Calculated properties

## monoclinic ZrO2 (P2_1/c), nearest-neighbor Ti_Zr–O_i pair, charge -1, spin 1/2, about C1 symmetry, nucleus: Zr with 8 O at 2.07 to 2.35 Å, 2.13 Å from the atom with the most spin
PBEsol on HSE06 geometries results
remark: this charge is never the stable one
⁹¹Zr nuclear quadrupole coupling constant (NQCC): 25.2 MHz
atomic spin population (Voronoi partitioning): -0.012 electrons